Calculated properties

rhombohedral Ga$_4$P$_2$AsSb (R3m), (11$\bar{2}$0)-oriented surface, 8.1 Å slab
functional: PET-OMat-S (machine-learned potential)
surface energy γ: 0.50 J/m2